Simulation summary

CrCu$_{2}$KCl$_{8}$ (P-1, triclinic) | r2SCAN+U+rVV10 | volume: 24.0 Å³ per atom
KTlPdBr4 (Pmmm) | r2SCAN+rVV10 shifted to the HSE06 gap | theoretical onset above band gap: 1.14 eV | onset of direct absorption at 10 per μm: 3.56 eV | direct absorption at 589 nm: 0.016 per μm | efficiency of an ideal solar cell 0.5 μm thick by direct absorption: 4.1 %